Simulation summary

With PBE0@PBE, we obtain for a substitutional nitrogen impurity at the oxygen site (NO) (4-fold site) in In6WO12 (space group R-3) (doped with 8.33% nitrogen) (remark: doubtful: differences from other cells or methods may come from unequal k-meshes, smearings or other settings) a highest spin magnetic moment among all atomic sites of 0.276 μB.
Calculations on LaU3As4 (space group Pm-3m) with HISS (remark: doubtful: the cells may be in different spin or electronic states, so their differences needn't come from the stated change) yield a highest spin magnetic moment among all atomic sites of 2.254 μB.
With GAM, we obtain for a free-standing 2D crystal of VPt3S3Se5 (space group Cm) (1L) a highest spin magnetic moment among all atomic sites of 1.461 μB.
Calculations on the (100) surface of NpOSe (space group P4/nmm) (3.8 Å film) with PBEsol+U (remark: doubtful: the result may have an error that comes from the set-up or the analysis) yield a highest spin magnetic moment among all atomic sites of 2.674 μB.